DFT results

## SrB6 (Pm-3m), -2.25% uniaxial strain along [110]
AM05 results
remark: without LO-TO splitting
top zone-centre optical mode: 1252 cm⁻¹

## trigonal ILiNiO6 (No. 149)
PET-OMAD-S (machine-learned potential) results
remark: without LO-TO splitting
top zone-centre optical mode: 663 cm⁻¹

## rhombohedral AlFe6Si (No. 166)
PET-OMat-S (machine-learned potential) results
remark: without LO-TO splitting
top zone-centre optical mode: 371 cm⁻¹

## tetragonal O6Pb3Sc2 (No. 139)
DFT-PBEsol results
remark: without LO-TO splitting
top zone-centre optical mode: 597 cm⁻¹

## C20H13Br2Sb (P-1)
rVV10 results
remark: doubtful: it relaxed to a cell whose proportions differ from the given one's by over 8%; without LO-TO splitting
top zone-centre optical mode: 3116 cm⁻¹

## rhombohedral CsF6I (No. 166)
SevenNet-0 (machine-learned potential) results
remark: without LO-TO splitting
top zone-centre optical mode: 571 cm⁻¹

## hexagonal Co7Zr (No. 187)
EAM (force field) results
remark: without LO-TO splitting
top zone-centre optical mode: 328 cm⁻¹

## rhombohedral Cd6Ni (No. 148)
SevenNet-l3i5 (machine-learned potential) results
remark: without LO-TO splitting
top zone-centre optical mode: 141 cm⁻¹